When gaseous Ti(SH)2 (name: bis(sulfanyl)titanium) is calculated with CCSD(T)//ωB97X-D3(BJ) (remark: not checked against measurements; spin-contaminated), the vertical electron affinity (VEA) is 1.23 eV.
We ran B2GP-PLYP-D3(BJ)//ωB97X-D3(BJ) on gaseous Ni(OAc)2 (name: bis(acetato)nickel) (remark: not checked against measurements; a ground state's spin is unsure) and found that its vertical electron affinity (VEA) is 1.18 eV and its electron affinity (adiabatic) is 2.02 eV.
We ran B2GP-PLYP-D3(BJ)//ωB97X-D3(BJ) on gaseous MnI3 (name: manganese triiodide) (remark: not checked against measurements; probably a little low, as the bonds to iodine come out too short) and found that its vertical electron affinity (VEA) is 3.31 eV.
When gaseous Ta(NEt)I3 (name: (ethylimido)triiodotantalum) is calculated with ωB97M-V//ωB97X-D3(BJ) (remark: not checked against measurements; probably a little low, as the bonds to iodine come out too short), the vertical electron affinity (VEA) is 1.49 eV and the first VDE of the corresponding monoanion is 2.06 eV.
We ran B2GP-PLYP-D3(BJ)//ωB97X-D3(BJ) on gaseous Zr(NMe2)(OH) (name: (dimethylamido)(hydroxo)zirconium) (remark: not checked against measurements; a ground state's spin is unsure; spin-contaminated) and found that its vertical electron affinity (VEA) is 0.27 eV and its electron affinity (adiabatic) is 0.48 eV.
We ran r2SCAN-D4//ωB97X-D3(BJ) on gaseous Ir(hfac) (name: (hexafluoroacetylacetonato)iridium) (remark: not checked against measurements; an electronic state is unsure) and found that its vertical electron affinity (VEA) is 1.60 eV.
When gaseous Si(SiH3)F (name: fluoro(silyl)silicon) is calculated with CCSD(T)//ωB97X-D3(BJ) (remark: not checked against measurements), the vertical electron affinity (VEA) is 1.11 eV, the electron affinity (adiabatic) is 1.28 eV and the first VDE of the corresponding monoanion is 1.44 eV.
We ran CCSD(T)//ωB97X-D3(BJ) on gaseous MoF5Cl (name: chloropentafluoromolybdenum) (remark: not checked against measurements; a large triples correction) and found that its vertical electron affinity (VEA) is 3.94 eV, its electron affinity (adiabatic) is 4.39 eV and its first VDE of the corresponding monoanion is 4.67 eV.
We ran r2SCAN-D4//ωB97X-D3(BJ) on gaseous GeBr3I (name: tribromoiodogermane) (remark: not checked against measurements; probably a little low, as the bonds to iodine come out too short) and found that its vertical electron affinity (VEA) is 1.59 eV and its first VDE of the corresponding monoanion is 3.33 eV.
We ran ωB97M-V//ωB97X-D3(BJ) on gaseous Cr(CO)5 (name: pentacarbonylchromium) (remark: not checked against measurements; the double hybrid and the other functionals disagree) and found that its vertical electron affinity (VEA) is 1.62 eV.
We ran B2GP-PLYP-D3(BJ)//ωB97X-D3(BJ) on gaseous CClBr3 (name: tribromochloromethane) (remark: not checked against measurements) and found that its vertical electron affinity (VEA) is 0.58 eV, its electron affinity (adiabatic) is 1.49 eV and its first VDE of the corresponding monoanion is 2.78 eV.
We ran B2GP-PLYP-D3(BJ)//ωB97X-D3(BJ) on gaseous Ta(NH2) (name: amidotantalum) (remark: not checked against measurements; spin-contaminated) and found that its vertical electron affinity (VEA) is 0.09 eV, its electron affinity (adiabatic) is 0.13 eV and its first VDE of the corresponding monoanion is 0.20 eV.